Computed values

Crystal & Symmetry & Case & Method & Remark & Result \\
\hline
InGaZnO4 with an amorphous structure & - & O atom (bonded to 1 In, 1 Ga and 1 Zn; 3.83 Å from the defect) at interstitial H (charge -1; as H on metal; nearest metals Ga at 1.6 Å, Zn at 1.8 Å, Zn at 2.9 Å, Ga at 3.1 Å and Zn at 3.5 Å) & LAK on r²SCAN geometries & such values missed their lab check; a learned potential made the glass; usually not the lowest form at this charge; includes a lasting rearrangement of the glass & quadrupole coupling C_Q of ¹⁷O 4.54 MHz \\
amorphous SiO2 with 4.1 OH per nm² & - & C atom (in C3H10N, which has no bond to the surface; bonded to 3 H and C) of reacted HNEtMe (turned into C3H10N (with H from the slab, with no bond to the surface)), coverage 0.69 per nm² & HSE06 ΔSCF on r²SCAN+rVV10 geometries & its lab check passed, but had no case like this; one small patch, and a learned potential made the glass; the surface is metastable, as it has a lower form; other products may be lower & core-level C 1s binding energy (from the vacuum level of the adsorbate-free surface, calibrated to one measured line) 290.93 eV \\
Si(100)-(2×1) surface with every surface dimer terminated by one H per atom & - & removal of one surface atom as SiH(g), 1.18 nm² cell & RPBE//r²SCAN+rVV10 & not checked against measurements; an upper bound & removal energy (at the easiest site found, with any ligands taken from the surface) 6.04 eV \\
bare Mo(110) surface & - & C atom (in CH3Al; bonded to 3 H and Al) of reacted AlHMe2 (split into CH3Al (on Mo), H (on Mo) and CH3 (on Mo)), coverage 0.89 per nm² & RPBE ΔSCF on r²SCAN+rVV10 geometries & not checked against measurements; other products may be lower; a charge-transfer final state, so the main line may lie higher & core-level C 1s binding-energy shift (relative to C bonded to 3 H and Al in gaseous AlHMe2, after adding the adsorbate-free surface's work function) -1.80 eV \\
otherwise H-covered Si(001)-2×1, with its top layer of Ge & - & reaction GeH2* → Ge* + H2(g) (elimination from an adsorbed fragment; the group's H leaves with one of its own H atoms) bridging neighbouring atoms of two dimers in one row (Ge and Ge), 2.36 nm² cell & transition-state theory on ωB97M-V//r²SCAN+rVV10 & not checked against measurements; a lower path may exist & log10 of the rate constant of crossing the barrier in s⁻¹ (400 °C) 0.8; log10 of the rate constant of crossing the barrier in s⁻¹ (600 °C) 3.8; log10 of the rate constant of crossing the barrier in s⁻¹ (800 °C) 5.7; log10 of the rate constant of crossing the barrier in s⁻¹ (1000 °C) 7.0 \\
unsupported 6-cation-layer Hf0.5Zr0.5O2 (110) slab cleaved from the centrosymmetric orthorhombic Pbcn phase & - & indexed on a 5.0 × 5.7 × 5.2 Å cell, Hf and Zr in alternate planes, bare & r²SCAN+rVV10 & not checked against measurements & surface stress along the cell's 5.21 Å edge (positive if tensile) -2.91 N/m; surface stress perpendicular to the cell's 5.21 Å edge (positive if tensile) -0.31 N/m; magnitude of the shear surface stress along the cell's 5.21 Å edge 0.40 N/m \\
freestanding (001)-oriented tetragonal HfO2 (P42/nmc) thin film with a thickness of 6 cation layers & - & indexed on a 3.6 × 3.6 × 5.2 Å cell, with 1 × (O replaced by 2 Cl) on each face per 25 Å² cell & LDA on r²SCAN+rVV10 geometries & not checked against measurements; the film left that phase as it relaxed, and what it became depends on the search & excess energy per surface area (mean of both faces, relative to the crystal and free HCl and H2O at 0 K) 0.677 J/m²; energy relative to the bulk monoclinic (P21/c) phase and free HCl and H2O at 0 K 293.7 meV per cation; energy change from the bare film (per O replaced by 2 Cl, taking up HCl and giving off H2O, negative if favorable) -1.699 eV; magnitude of the difference between its faces' vacuum levels 0.98 eV \\
breakdown of CH3C(C)CHC(C)CH3 already adsorbed on ruthenium (0001) into CH3C(C)CH* and CH3CC* & - & - & harmonic transition-state theory on rev-vdW-DF2 & this method missed its lab check on barriers & log10 of the forward rate constant in s⁻¹ (200 °C) -1.6; log10 of the forward rate constant in s⁻¹ (300 °C) 1.1; log10 of the forward rate constant in s⁻¹ (400 °C) 2.9; log10 of the backward rate constant in s⁻¹ (300 °C, per site at unit coverages) 3.5 \\
LiRuGa2 & Fm-3m & - & LAK & not checked against measurements & ballistic conductance per area (across the (001) plane) 0.850 ×10¹⁵ S/m²; ballistic conductance per area (across the (110) plane) 0.851 ×10¹⁵ S/m²; ballistic conductance per area (across the (111) plane) 0.846 ×10¹⁵ S/m²; ballistic conductance per area (mean over all planes) 0.851 ×10¹⁵ S/m² \\
the reaction Co(CH2CHCH2)(CO)3(g) + 2 SiH4(g) → CoSi2(s) + CH3CHCH2(g) + 3 CO(g) + 7/2 H2(g) & - & - & r²SCAN+rVV10//rev-vdW-DF2 & this method missed its lab check, putting depositions too far uphill & electronic reaction energy 0.33 eV; reaction free energy with each gas at 1 bar (200 °C) -2.59 eV; reaction free energy with each gas at 1 bar (300 °C) -3.15 eV; reaction free energy with each gas at 1 bar (400 °C) -3.72 eV \\
P solute at the bcc W Σ7 (321)[-111] STGB & - & interstitial, 5.32 solute atoms per nm² & PBEsol + Landauer transport & the same calculation in r2SCAN missed its lab check on pure metals' clean boundaries; may not be converged & specific resistance added to the clean boundary's 0.61 fΩ m²; specific resistance 1.72 fΩ m²; mean electron reflection probability 61.1 %; Landauer conductance per area 0.3559 ×10¹⁵ S/m² \\
lithium- and boron-codoped wurtzite ZnO, with 25% and 25% of cation sites occupied, respectively & - & stress-free, one quasi-random Zn24Li12B12O48 cell & PBEsol & not checked against measurements & longitudinal sound speed along c at open circuit 5.29 km/s \\